r2SCAN+D3(BJ)-ATM+SOC gives monoclinic Cs₅HBrF₃ in No. 8 a calculated band-gap energy of 3.80 eV.

HSE06 hybrid DFT gives hexagonal NbS in No. 187 a calculated band-gap energy of 0.00 eV.

SCAN+rVV10 predicts that orthorhombic AgCu₃ in No. 47 (remark: doubtful) has a mean Fermi speed of 9.788 10⁵ m/s.

r2SCAN meta-GGA predicts that monoclinic Cd₂ZnSeSTe in No. 5 has a hole effective mass mh* harmonically averaged over directions of 0.267 m0, a frequency of the highest optical mode at Γ in the computed cell of 275.3 cm-1 and a ΔH_mix relative to Cd₂ZnS₂Te (Imm2) and Cd₂ZnSe₂Te (Imm2) of 0.252 meV/atom.

GGA-PBEsol gives tetragonal NaAlSiSe₄ in No. 82 a C13 of 17.97 GPa, a C33 of 24.07 GPa, a C44 of 16.49 GPa, a Poisson's ratio (Voigt–Reuss–Hill average) of 0.278, a longitudinal wave speed cL in a polycrystal of 3.244 km s⁻¹ and a shear sound speed (polycrystalline) of 1.798 km s⁻¹.

rVV10 gives Sc2In2C in R-3m a DOS near EF (about ±0.2 eV) of 0.575 states/eV per atom.

r2SCAN meta-GGA gives orthorhombic Ti₄Co₃Cu in No. 47 (remark: doubtful) an atomic volume of 13.6 Å3/atom.

GGA-PBEsol predicts that orthorhombic TaAgAl in No. 74 (remark: without LO-TO splitting) has a highest-frequency Γ mode without LO–TO splitting of 478 cm-1.

r2SCAN meta-GGA gives tetragonal Zr₄AgAl₃ in No. 139 an atomic volume of 19.3 Å3/atom.

AM05 gives NiCuAl2 in P4/mmm a DOS near EF (about ±0.2 eV) of 0.237 states/eV per atom and a mean Fermi speed of 9.101 10⁵ m/s.

GGA-PBEsol gives tetragonal MnRuAl in No. 129 an incompressibility of 237 GPa.

PBEsol+SOC gives cubic Sc₂IrCo in No. 225 a DOS near EF (about ±0.2 eV) of 0.354 states/eV per atom, a largest atomic spin magnetic moment of 0.509 μB and a maximum absolute local orbital moment of 0.015 μB.

HSE06 hybrid DFT gives orthorhombic WAlS₄ in No. 65 an atomic volume of 18.9 Å3/atom.

optB88-vdW predicts that rhombohedral CsLaTe₂ in No. 166 has a C13 of 18.96 GPa, a C33 of 47.03 GPa, a C44 of 19.16 GPa, a Poisson's ratio (Voigt–Reuss–Hill average) of 0.264, a longitudinal wave speed cL in a polycrystal of 3.105 km s⁻¹ and a shear sound speed (polycrystalline) of 1.760 km s⁻¹.

GGA-PBEsol predicts that monoclinic TaNb₃BiN₃ in No. 8 has an incompressibility of 137 GPa.

GGA-PBEsol gives cubic Li₃TaSe₄ in No. 215 (remark: without LO-TO splitting) a highest-frequency Γ mode without LO–TO splitting of 400 cm-1.

r2SCAN meta-GGA gives CaF2-type CrO₂ a min. optical phonon freq. at Γ (imag. as negative) of 385.5 cm-1.

r2SCAN meta-GGA gives tetragonal Fe₈Co₂AlSn in No. 139 a formation energy from the elements of -0.01 eV per atom.

DFT-LDA predicts that tetragonal CsRbGeBr₂Cl₂ in No. 107 has an incompressibility of 24 GPa.

r2SCAN+rVV10+SOC predicts that monoclinic Hf₄NbVC₆ in No. 12 has a DOS near EF (about ±0.4 eV) of 0.286 states/eV per atom.

PBEsol+DMFT predicts that tetragonal YTiPO in No. 129 (with the lattice vectors of YRuPO) has a largest persistent d-electron local moment in the paramagnet of 0.154 μB, an instantaneous d-shell moment (maximum over sites) of 1.615 μB and a mass enhancement m*/m of 1.192.

SG4 predicts that monoclinic YCuSnS₃ in No. 11 has a calculated minimum direct energy gap of 1.488 eV.

HSE06 hybrid DFT predicts that tetragonal KSrSb in No. 129 (with the lattice vectors of KCaSb) has a nearest-neighbor distance averaged over all atoms of 3.285 Å and an average distance from the Sr site to its 4 nearest neighbors of 3.245 Å.

GGA-PBEsol predicts that rhombohedral Cd₄HgS₄Se in No. 160 has a hole effective mass mh* harmonically averaged over directions of 0.166 m0, a shear modulus (VRH average) of 16.78 GPa, a Hill-averaged Young's modulus of 45.99 GPa, a C11 of 87.42 GPa and a C12 of 47.64 GPa.